Within DFT (r2SCAN), calcium replacing gallium at the intrinsic stacking fault on the (111) plane in GaSb (gallium antimonide) in F$\bar{4}$3m (charge state -1) is found to have a Bader charge of Ca (on the site nearest the fault plane) of 1.39 e, a distance from Ca to its nearest atom (on the site nearest the fault plane) of 2.945 Å, a Bader charge of Ca (far from the fault) of 1.38 e and a distance from Ca to its nearest atom (far from the fault) of 2.935 Å.